DFT results

near-interfacial V_O center in the SiO2 (amorphous)/β-Ga2O3(010) stack, β-Ga2O3 side of interface 1, 5.3 Å deep, site bound to 3 Ga atoms by hybrid DFT (HSE06) (remark: one site in one model; shallow levels aren't counted) -> stable charge with the Fermi level at the VBM of β-Ga2O3 2 e, favored defect charge state with the Fermi level at EC of β-Ga2O3 0.00 e
N on O's site near the interface of amorphous Al2O3 on β-Ga2O3(-201), 3.3 Å into β-Ga2O3 from interface 1 by TASK (remark: one site in one model; shallow levels aren't counted; a charge that is stable in HSE06 wasn't tried in r2SCAN) -> stable charge with the Fermi level at the VBM of β-Ga2O3 4 e, favored defect charge state with the Fermi level at EC of β-Ga2O3 -1 e